[rev-vdW-DF2//r²SCAN+rVV10] partially F-substituted Si(100)-(2×1):Br (one Br per dimer atom, 1.7 Br nm⁻² exchanged for F), removal of one surface atom as SiF2(g), cell area 1.18 nm² (remark: not checked against measurements; an upper bound): ΔE_removal at the most favorable site found, with any ligands drawn from the surface = 4.11 eV